With r2SCAN+rVV10, we obtain for Pca2₁ HfO2 with 6.25% La on cation sites, compensated by vacancies on 1.56% of O sites ((111)-oriented film at +3% biaxial strain, single Hf30La2O63 special quasirandom structure) a mean atomic charge of La from Bader analysis of 2.15 e, a mean atomic charge of Hf from Bader analysis of 2.73 e and a mean atomic charge of O from Bader analysis of -1.37 e.
Calculations on the antipolar Pbca phase of ZrO2 with La and Mo substituted on 12.5% and 6.25% of the cation sites, respectively (cell and ions relaxed to zero stress, single Zr26La4Mo2O64 SQS cell) with r2SCAN+rVV10 yield a mean atomic charge of La from Bader analysis of 2.16 e, a mean atomic charge of Zr from Bader analysis of 2.68 e, a mean atomic charge of Mo from Bader analysis of 2.83 e and a mean atomic charge of O from Bader analysis of -1.31 e.
Calculations on tetragonal (P42/nmc) ZrO2 with La on 12.5% of the cation sites and compensating vacancies on 3.12% of the O sites (clamped to the polar phase's (001) plane at 0% biaxial strain, in its own lowest orientation, one quasi-random Zr28La4O62 cell) with r2SCAN+rVV10 yield a mean atomic charge of La from Bader analysis of 2.15 e.
With r2SCAN+rVV10, we obtain for La:ZrO2 in the antipolar Pbca phase, 6.25 cation% La, with compensating V_O on 1.56% of O sites (film constrained in plane to the (111) net of the polar phase, biaxially strained by 0%, own lowest-energy orientation, alloy modeled by one Zr30La2O63 SQS) a mean atomic charge of La from Bader analysis of 2.14 e, a mean atomic charge of Zr from Bader analysis of 2.68 e and a mean atomic charge of O from Bader analysis of -1.35 e.
With r2SCAN+rVV10, we obtain for La,H-codoped polar orthorhombic HfO2 (Pca2₁) with La on 3.12% of cation sites and H on 1.56% of anion sites (cell and ions relaxed to zero stress, single Hf31LaO63H SQS cell) a mean atomic charge of La from Bader analysis of 2.12 e, a mean atomic charge of Hf from Bader analysis of 2.73 e, a mean atomic charge of O from Bader analysis of -1.37 e and a mean atomic charge of H from Bader analysis of -0.63 e.